{"compound": "Al(iPr-amd)(CH3)2 adsorbed on Al/Cu-terminated θ-CuAl2(101)", "system": "iPr-amd: N,N'-diisopropylacetamidinate", "method": "detailed balance with unit sticking on optB88-vdW//rev-vdW-DF2", "remark": "the same calculation in rev-vdW-DF2 missed its lab check on binding energies", "log10 of the rate constant for desorption in s⁻¹ at 200 °C": 8.7, "log10 of the rate constant for desorption in s⁻¹ at 300 °C": 10.7, "log10 of the rate constant for desorption in s⁻¹ at 400 °C": 12.0}
{"compound": "SiH₃CH₂CHCH₂ on the Co/Si-terminated (110) surface of CoSi₂", "method": "detailed balance with unit sticking on optB88-vdW//rev-vdW-DF2", "remark": "the same calculation in rev-vdW-DF2 missed its lab check on binding energies", "log10 of the rate constant for desorption in s⁻¹ at 200 °C": 3.2, "log10 of the rate constant for desorption in s⁻¹ at 300 °C": 5.8, "log10 of the rate constant for desorption in s⁻¹ at 400 °C": 7.6}
{"compound": "Cu(hfac)(vtms) adsorbed on Al/Cu-terminated η2-CuAl(001) (axes b < c < a)", "system": "hfac: hexafluoroacetylacetonate, vtms: vinyltrimethylsilane, SiC5H12", "method": "detailed balance with unit sticking on rev-vdW-DF2", "remark": "this method missed its lab check on binding energies", "log10 of the rate constant for desorption in s⁻¹ at 200 °C": -19.8, "log10 of the rate constant for desorption in s⁻¹ at 300 °C": -13.0, "log10 of the rate constant for desorption in s⁻¹ at 400 °C": -8.3}
{"compound": "CH₃CCH on the Al/Ru-terminated (110) surface of RuAl", "method": "detailed balance with unit sticking on rev-vdW-DF2", "remark": "this method missed its lab check on binding energies", "log10 of the rate constant for desorption in s⁻¹ at 200 °C": -14.2, "log10 of the rate constant for desorption in s⁻¹ at 300 °C": -8.7, "log10 of the rate constant for desorption in s⁻¹ at 400 °C": -4.8}